Simulation summary

- NbAgRu (P6₃/mmc), on the lattice of NbCuAg: PBEsol softest optical mode frequency at q = 0 (negative if unstable) -68.44 1/cm